Calculated properties

Within transition-state theory on rev-vdW-DF2//r²SCAN+rVV10, the reaction O-H* + Hf(NMe2)4 → O-Hf(NMe2)3* + HNMe2 (Hf(NMe2)4 = tetrakis(dimethylamido)hafnium) at a full inhibitor layer of CF3C2H4SH (bound by CF3C2H4SH + OH* → C3H4SF3* + H2O; 3.3 per nm²) on amorphous HfO2 with 6.7 OH per nm² (1.19 nm² cell, gas at 10 Pa) (remark: not checked against measurements; an unconfirmed saddle; one patch of a glass that a learned potential made; with estimated vibrations) is found to have an Arrhenius E_a of the reaction from the adsorbed state at 250 °C of 0.88 eV, a lg(k/s⁻¹) for the reaction starting from the adsorbed state, 250 °C of -1.3, a log10(k_−1/s⁻¹) for the reverse step at 250 °C of 10.7 and a log10 of the probability of reaction per gas-surface collision at 250 °C of -14.8.
The reaction Ru(tmm)(CO)3 → Ru(tmm)(CO)2* + CO* (Ru(tmm)(CO)3 = tricarbonyl(trimethylenemethane)ruthenium) at a full inhibitor layer of 1,3-diisopropylimidazol-2-ylidene (bound by IiPr → IiPr*; 1.3 per nm²), less one molecule per cell, on clean Cu(111) (1.48 nm² supercell, gas pressure 10 Pa) was studied in transition-state theory on rev-vdW-DF2//r²SCAN+rVV10 (remark: not checked against measurements; with estimated vibrations), where its Arrhenius E_a of the reaction from the adsorbed state at 250 °C equals 0.35 eV, its lg(k/s⁻¹) for the reaction starting from the adsorbed state, 250 °C equals 9.7, its log10(k_−1/s⁻¹) for the reverse step at 250 °C equals 2.4 and its log10(forward TOF / s⁻¹) at 250 °C, without the back reaction equals 0.6.
The reaction Mo(CO)6 → Mo(CO)5* + CO* at a full inhibitor layer of acetylacetone (enol) (bound by Hacac → C5H7O2* + ½ H2; 3.4 per nm²) on bare TiN(100) (1.78 nm² cell, gas at 10 Pa) was studied in transition-state theory on rev-vdW-DF2//r²SCAN+rVV10 (remark: not checked against measurements; its electronic state is in doubt; with estimated vibrations), where its Arrhenius E_a of the reaction from the adsorbed state at 250 °C equals 1.69 eV, its lg(k/s⁻¹) for the reaction starting from the adsorbed state, 250 °C equals -5.6 and its log10(forward TOF / s⁻¹) at 250 °C, without the back reaction equals -15.9.
The reaction O-H* + Cu(dmap)2 → O-Cu(dmap)* + Hdmap (Cu(dmap)2 = bis(1-dimethylamino-2-propoxo)copper) on SiOCH model surface of methylated a-SiO2 (2.8 Si-CH3/nm², 1.4 OH/nm²) (1.45 nm² supercell, gas pressure 10 Pa) was studied in transition-state theory on ωB97M-V//r²SCAN+rVV10 (remark: r2SCAN+rVV10 missed its lab check on sticking probabilities; one patch of a glass that a learned potential made; the slab may have a lower form), where its Arrhenius E_a of the reaction from the adsorbed state at 250 °C equals 0.36 eV, its lg(k/s⁻¹) for the reaction starting from the adsorbed state, 250 °C equals 9.3, its log10(k_−1/s⁻¹) for the reverse step at 250 °C equals 11.2 and its log10 of the probability of reaction per gas-surface collision at 250 °C equals -0.1.
Within transition-state theory on rev-vdW-DF2//r²SCAN+rVV10, the reaction MoOCl4 → MoOCl3* + Cl* on W(110)-(2×1)-O (0.5 ML, threefold hollow sites) (1.13 nm² supercell, gas pressure 10 Pa) (remark: this method missed its lab check on sticking probabilities; a structure isn't fully relaxed; includes a rearrangement of the surface; with estimated vibrations) is found to have an Arrhenius E_a of the reaction from the adsorbed state at 250 °C of 0.07 eV and a lg(k/s⁻¹) for the reaction starting from the adsorbed state, 250 °C of 12.3.
Within transition-state theory on optB88-vdW//r²SCAN+rVV10, the reaction CoCp2 → C10H9Co* + H* (by C-H scission; CoCp2 = bis(cyclopentadienyl)cobalt) at a full inhibitor layer of aniline (bound by aniline → C6H6N* + ½ H2; 1.9 per nm²) on clean Ru(0001) (1.57 nm² supercell, gas pressure 10 Pa) (remark: not checked against measurements; with estimated vibrations) is found to have an Arrhenius E_a of the reaction from the adsorbed state at 250 °C of 0.23 eV, a lg(k/s⁻¹) for the reaction starting from the adsorbed state, 250 °C of 9.6, a log10(k_−1/s⁻¹) for the reverse step at 250 °C of 6.5 and a log10 of the probability of reaction per gas-surface collision at 250 °C of 0.0.